Simulation summary

| Crystal | Case | Theory | Remark | Result |
|---|---|---|---|---|
| surface-hydroxylated m-HfO₂(-111) (2.3 OH_t and 2.3 OH_br per nm²) | Cl atom (in Cl5W; bonded to W, and to Hf of the surface) of reacted WCl6 (split into Cl5W (on Hf and O) and Cl (on Hf)), areal coverage of 0.76 per square nanometer | PBEsol ΔSCF on r2SCAN+rVV10 geometries | not checked against measurements; other products may be lower | Cl 2p3/2 core-electron binding energy shift (ΔCEBE) relative to Cl bound to W in an isolated WCl₆ molecule -1.64 eV |
| amorphous In-Ga oxide (In:Ga = 3:1) | O atom (bonded to 1 In and 2 Ga; 3.74 Å from the defect) at interstitial H (charge +1; as a hydroxyl; nearest metals Ga at 2.2 Å, In at 2.6 Å, In at 3.0 Å, Ga at 3.1 Å and In at 3.2 Å) | r²SCAN | such values missed their lab check; a learned potential made the glass | electric quadrupole coupling constant C_Q of the O-17 nucleus 4.70 MHz; quadrupolar asymmetry parameter η_Q 0.82 |
| scandium-doped HfO₂, antipolar orthorhombic phase (Pbca), 6.25% of cation sites doped, 1.56% of oxygen sites vacant as compensation | ε_xx = ε_yy = 0% referred to the polar phase's (111) plane, this phase's own lowest-energy orientation, one SQS realization, Hf₃₀Sc₂O₆₃ | DFT-LDA | not checked against measurements | energy relative to the polar orthorhombic Pca2_1 film -13.9 meV per formula unit |
| bare (111)-oriented palladium surface | surface Pd atom (bonded to 9 Pd, and to N of the adsorbate; 0.1 Å above the adsorbate-free surface's top heavy atom; one of 2 alike) beside the adsorbed product of the step N2H4 → NHNH2* + H* (N2H4 dissociates at a bond to H), areal coverage of 0.95 per square nanometer | RPBE ΔSCF on r2SCAN+rVV10 geometries | the product may have lower forms | Pd 3d5/2 BE (vs. E_F, one-point calibration to experiment) 335.51 eV; E_B(Pd 3d5/2) − E_B(substrate Pd 3d5/2) 0.42 eV |
| InAs (F-43m) with Hg on 3.12% of the In sites (5.6×10²⁰ cm⁻³) | periodic array of neutral dopants, at the undoped r2SCAN+rVV10 lattice, no spin-orbit coupling | LAK on r2SCAN geometries | the same calculation in HSE06 missed its lab check | calculated doping-induced band gap change between the host-like band edges -0.087 eV |
| non-crystalline LaAlO₃ | reaction Al-O + NH3 → Al-NH2 + H-O of one molecule with one Al-O bond, lowest among the bonds of this kind examined | r2SCAN on r2SCAN+rVV10 geometries | the same calculation in r2SCAN+rVV10 missed its lab check on reaction energies; a learned potential made the glass; the search is unsure in glasses with a metal | reaction energy relative to the gas-phase molecule and the pristine glass (negative = exothermic) 0.20 eV |
| bare bixbyite Y2O3(111) | reaction Y* + B(CH3)3(g) → [1 B in Y's place]* + Y(CH3)3(g) at a top Y atom (originally bonded to 5 O), 1.94 nm² cell | RPBE//r2SCAN+rVV10 | not checked against measurements | ΔE_conv 5.47 eV |
| hydroxylated (0001) surface of hexagonal La₂O₃ with 10.0 OH groups per nm² | reaction O-H* + WF6 → O-WF5* + HF (first ligand exchange), 1.20 nm² surface cell | rev-vdW-DF2//r2SCAN+rVV10 | not checked against measurements; other bonds change too | ΔE_rxn from the separated reactants to the separated products -2.13 eV; reaction energy ΔE, separated reactants → adsorbed products (before desorption) -2.70 eV; desorption energy of the gaseous product 0.57 eV |